Computed values

We ran DFT (PBEsol) on Ba4Zr3TiO12 (P4/mmm, tetragonal) (at 4 GPa) (remark: doubtful) and found that its hole conductivity effective mass (directional harmonic mean) is 1.361 m_e.